Computed values

Q: What does LDA give for Ta3WSi4As4 (P4mm, no. 99)?
A: The calculated energy band gap is 0.00 eV.

Q: What does r2SCAN+U give for Mn2ScNbO6 (R3) (elements: metals)?
A: The formation energy E_f of the most favorable swap defect between two different elements is 0.03 eV.